gaseous IrCl(CO)4 by ωB97X-D3(BJ) => total dipole moment 3.77 D